Simulation summary

* cobalt(III) oxide hydroxide(100) surface in Pnma, no spin: r²SCAN+rVV10 surface energy per unit area 0.8 J m-2